First-principles data

Task: estimate the r²SCAN+rVV10 result for Mo(C6H6)2 adsorbed on a full inhibitor layer of bis(dimethylamino)dimethylsilane (bound by SiMe2(NMe2)2 → SiC6H17N2* + ½ H2; 2.0 per nm²) on bare molybdenum(110) (supercell area of 1.54 nm²).
Answer: shortest H···H distance between the molecule and an inhibitor 2.17 Å, vertical position of the precursor's Mo atom relative to the topmost non-hydrogen atom of the unperturbed layer, positive above 2.0 Å and Q_Bader(adsorbate) 0.00 e

Task: estimate the r²SCAN on r²SCAN+rVV10 geometries result for a C atom (in a molecule with no bond to the surface; bonded to 3 H and C) of intact adsorbed butanal on α-cristobalite SiO2(101) with 4.9 single silanols per nm² (coverage 0.61 per nm²) (remark: at best metastable, as a reacted form is lower).
Answer: atoms-in-molecules (AIM) charge on C in the ground state 0.00 e, atoms-in-molecules (AIM) charge on C with the core vacancy present and its charge counted -1.10 e and gain in QTAIM electron population of the adsorbate due to the core hole (exaggerates the charge transfer) 0.05

Task: estimate the HSE06 ΔSCF on r²SCAN geometries result for the vacancy-zirconium pair (v_{O}–Zr_{Hf}) in monoclinic HfO2 (charge 0, on the O site with 4 Hf at 2.14 to 2.25 Å, atom: Zr with 6 O at 2.05 to 2.25 Å, part of the defect) (remark: such values missed their lab check, which had only other elements).
Answer: Zr 3d core-level binding energy shift relative to substitutional Zr on the Hf site in charge state 0 -1.10 eV

Task: estimate the r²SCAN ΔSCF on HSE06 geometries result for the mean line of the regular Si atoms inside the Si in a stack of Si4O5N2-covered Si(001) (remark: one small model of the interface).
Answer: Si 2p CEBE (zero at E_V of Si, scale calibrated to one measured line) 99.30 eV

Q: What does rev-vdW-DF2 give for the reaction Ta(NH2)Br5* → Ta(HBr)(NH)Br4* on N-terminated ε-TaN(10-11) (remark: this method puts whole depositions too far uphill)?
A: The reaction energy for separately adsorbed reactants and products is 1.36 eV.

Q: What does optB88-vdW//rev-vdW-DF2 give for scission of surface-bound Al(C2H5)2 into surface-bound Al(C2H5) and C2H5 on the Al/Rh termination of RhAl(110) (remark: this method puts whole depositions too far uphill)?
A: The reaction energy for separately adsorbed reactants and products is -0.22 eV.

Task: estimate the r2SCAN result for a Ga atom (bonded to 4 O; 3.16 Å from the defect) at interstitial H (charge +1; as a hydroxyl; nearest metals In at 2.6 Å, Ga at 2.8 Å, In at 2.8 Å, Ga at 3.0 Å and Ga at 3.0 Å) in amorphous indium-gallium oxide (1:1 In:Ga) (remark: not checked against measurements; a learned potential made the glass; without the cell's charged background, about 0.2 eV higher per unit of positive charge; with the core hole its sign may differ).
Answer: Ga 1s binding energy shift in the initial-state approximation, relative to the Ga mean in the pristine film -0.04 eV and initial-state Ga 1s core-level binding energy shift relative to the same atom in the defect-free structure 0.06 eV

Q: What does r²SCAN on HSE06 geometries give for interstitial carbon (C_{i}) in monoclinic ZrO2 (P2_1/c) (charge +1, spin 1/2, about C1 symmetry, nucleus: O with 4 Zr at 2.10 to 2.26 Å, 2.57 Å from the atom with the most spin) (remark: this charge is never the stable one; in a test radical the isotropic part was over 25% off the all-electron value)?
A: The ¹⁷O Fermi contact term is -16.8 MHz and the anisotropic part b of the ¹⁷O hyperfine interaction (A∥ = a_iso + 2b) is -2.89 MHz.